{"compound": "Li4CaP2", "space_group": "R-3m", "method": "self-consistent phonons (a learned potential corrected by r2SCAN, on DFT's structure as the potential relaxed it when warm)", "F_vib(300 K, SCPH, r2SCAN-corrected MLIP) [meV/atom]": 22.8, "mean atomic volume at 300 K by SCPH with an r²SCAN-corrected machine-learned force field [Å^3/atom]": 16.93, "degree of anharmonicity at 300 K (SCPH, machine-learned potential corrected to r2SCAN)": 0.233}